DFT results

| Crystal | Case | Functional | d<sub>TS</sub>(Ta–N), reacting atoms [Å] | d<sub>TS</sub>(N–W), reacting atoms [Å] |
|---|---|---|---|---|
| clean W(110) surface | reaction Ta(NMe2)5 → Ta(NMe2)4* + NMe2* (Ta(NMe2)5 = pentakis(dimethylamido)tantalum) at a full inhibitor layer of aniline (bound by aniline → C6H6N* + ½ H2; 2.7 per nm²), 1.48 nm² cell | r²SCAN+rVV10 | 3.31 | 2.48 |